compound & symmetry & method & remark & shortest distance from V to its first shell of neighbours [Å] & longest distance from V to its first shell of neighbours [Å] \\
\hline
Ca5VO6 & C2/m & HSE06 & not the ground state & 2.273 & 2.284 \\
Mg1 O6 V2 & C2/m & HSE06 & - & 1.611 & 2.029 \\
O1 Se2 V1 Y1 & C2/m & r2SCAN & - & 2.003 & 2.620 \\